{"formula": "ThSbTe2", "sg": "Amm2", "xc": "rev-vdW-DF2", "density [g/cm³]": 8.14, "energy above competing phases [meV/atom]": 72, "states at Fermi level [per eV per atom]": 0.28}
{"formula": "TlFeO2", "sg": "I-42d", "xc": "r²SCAN+rVV10", "density [g/cm³]": 7.54, "cohesive energy [eV/atom]": 4.58}
{"formula": "PbAl3Te4", "sg": "R-3m", "xc": "r²SCAN+rVV10", "density [g/cm³]": 5.00, "cohesive energy [eV/atom]": 3.43}
{"formula": "PbPtSe", "sg": "P213", "xc": "r²SCAN", "density [g/cm³]": 12.01, "cohesive energy [eV/atom]": 4.14, "states at Fermi level [per eV per atom]": 0.065}
{"formula": "HBO2", "sg": "P2_1", "lab value": "HBO2 (I, cubic, P-43n): density 2.486 g/cm³", "xc": "r²SCAN+rVV10", "density [g/cm³]": 2.68, "energy above competing phases [meV/atom]": 27, "cohesive energy [eV/atom]": 5.59}
{"formula": "Li2Si5O11", "sg": "Aem2", "xc": "r²SCAN+rVV10", "density [g/cm³]": 2.49, "energy above competing phases [meV/atom]": 12, "cohesive energy [eV/atom]": 6.21}
{"formula": "Ca3InAs3", "sg": "Pnma", "xc": "BEEF-vdW", "density [g/cm³]": 4.06}
{"formula": "ZrBi", "sg": "Cmcm", "xc": "r²SCAN+rVV10", "density [g/cm³]": 9.96, "energy above competing phases [meV/atom]": -50, "cohesive energy [eV/atom]": 4.77, "states at Fermi level [per eV per atom]": 0.60}